Simulation summary

hydroxylated monoclinic ZrO2(-111), with 4.5 bridging OH per nm², carrying the product of O-H* + RuO4 → O-RuO3(OH)*, reaction RuO3(OH)* + H2 → RuHO3* + H2O, supercell area 1.33 nm², p_gas = 10 Pa; transition-state theory on HSE06-D3(BJ)//r²SCAN+rVV10 (remark: not checked against measurements; with estimated vibrations); log10 of the net turnover frequency in s⁻¹ at 150 °C, neglecting competing reactions -8.7; log10 of the net turnover frequency in s⁻¹ at 250 °C, neglecting competing reactions -6.5; log10 of the net turnover frequency in s⁻¹ at 350 °C, neglecting competing reactions -5.0; log10 of the net turnover frequency in s⁻¹ at 450 °C, neglecting competing reactions -3.9
RuSi (Pm3̄m), H bound to the Si vacancy; r²SCAN (remark: not checked against measurements); base-10 logarithm of the number of vacancies per host atom needed to bind half of the hydrogen atoms at 100 °C -17.7; base-10 logarithm of the number of vacancies per host atom needed to bind half of the hydrogen atoms at 400 °C -10.1; base-10 logarithm of the number of vacancies per host atom needed to bind half of the hydrogen atoms at 800 °C -6.6
amorphous InGaZnO₄ with 6.9 × 10¹⁴ OH groups/cm², reaction O-InMe(dmp)* + H2O → O-In(OH)(dmp)* + CH4 (co-reactant's ligand exchange; following O-H* + InMe2(dmp) → O-InMe(dmp)* + CH4; the grafted In is bonded to two O of the surface; dmp = 3-dimethylaminopropyl), in-plane supercell area of 1.16 nm²; transition-state theory on r²SCAN+rVV10 (remark: this method missed its lab check on barriers; one patch of a glass that a learned potential made; the barrier may be largely the molecule's release from another site); log10(r/s⁻¹) per free site from the gas at 1 Torr and 200 °C -3.2; log10(r/s⁻¹) per free site from the gas at 1 Torr and 300 °C -2.2; log10(r/s⁻¹) per free site from the gas at 1 Torr and 400 °C -1.5; base-10 log of the elementary-step rate constant, in s⁻¹, from the adsorbed initial state at 100 °C -5.2; base-10 log of the elementary-step rate constant, in s⁻¹, from the adsorbed initial state at 200 °C -1.2; base-10 log of the elementary-step rate constant, in s⁻¹, from the adsorbed initial state at 300 °C 1.4
AlMe3 adsorbed on a free monolayer of MoS2, with one top S in 16 missing, coverage 0.72 per nm², intact; r²SCAN+rVV10; shortest bond length between an Al atom of the adsorbate and an S atom of the surface 2.68 Å; maximum adsorption-induced Al–C bond length change 0.017 Å